DFT results

ordered Hf₀.₅Ti₀.₅SeTe, atomically thin sheet, biaxially strained in plane by +2%; r2SCAN meta-GGA (remark: doubtful); electronic density of states near the Fermi level (within about 0.2 eV) 0.184 states/eV per atom
NaCdNi2F7 [Imma]; PBE+U; total magnetic moment per atom 0.00 μ_B/atom
Ge1 Hf1 O4 [P-42₁m]; DFT (PBE); electron effective mass m* 0.40 mₑ
ordered In₀.₅GaAl₀.₅O₃ [R3]; SevenNet-0 (machine-learned potential); lowest optical-branch frequency at the BZ center (negative for an imaginary mode) 140.7 1/cm